Calculated properties

reaction of SiH(SiH3)F-SiH3 (a silicon cluster model) with H3O⁺ in water that hydrolyzes the Si–Si bond, 3 additional explicit H₂O, etchant at 1 mol L⁻¹, associative reaction path
functional: ωB97M-V/C-PCM//B3LYP-D4
remark: this method missed its lab check; the change with temperature is unreliable; probably too high, as the hydronium must stay beside the bond
log10 of the reaction rate per bond in 1/s from the Eyring equation at 80 °C with 1 M etchant: -16.1
log10 of the reaction rate per bond in 1/s from the Eyring equation at 160 °C with 1 M etchant: -12.7

aqueous oxidation of the Ge-Ge bond of Ge(OGeH3)2(GeH3)-GeH3 (a cluster model of germanium under its native oxide) by H2O2, multistep oxidation in 1 M etchant with 3 extra explicit solvent waters
functional: r2SCAN-D4/SMD//B3LYP-D4
remark: this method missed its lab check; the change with temperature is unreliable; ωB97M-V's barriers for Ge and SiGe are far above those from measured etch rates
log10 of the reaction rate per bond in 1/s from the Eyring equation at 80 °C with 1 M etchant: -1.9